r2SCAN+rVV10 predicts that the point defect Pt_i in rhombohedral MoS2 has a Bader charge on Pt for defect charge state q = +1 of 0.16 e and a Bader charge on Pt for defect charge state q = 0 of 0.08 e. r2SCAN+rVV10 gives Pt on Zn's site in ZnTe [F-43m] (remark: this charge state isn't settled) a Bader charge on Pt for defect charge state q = 0 of -0.34 e. r2SCAN gives the point defect Pt_Al in monoclinic YAl3N4 [Cm] (atomically ordered alloy, substitution at the 2a Wyckoff site, 4 neighbouring N atoms, average site–N distance 1.95 Å) a Bader charge on Pt for defect charge state q = +3 of 0.49 e, a Bader charge on Pt for defect charge state q = +2 of 0.27 e, a Bader charge on Pt for defect charge state q = 0 of 0.52 e, a Bader charge on Pt for defect charge state q = -1 of 0.19 e, a Bader charge on Pt for defect charge state q = -2 of -0.16 e and a Bader charge on Pt for defect charge state q = -3 of -0.66 e.